{"compound": "HfFe2Al", "space_group": "Fm-3m", "method": "DFT (PBEsol)", "mean atomic volume [Å³ per atom]": 13.1}
{"compound": "CsScZnF6", "space_group": "P312", "method": "DFT (r2SCAN)", "mean atomic volume [Å³ per atom]": 18.7}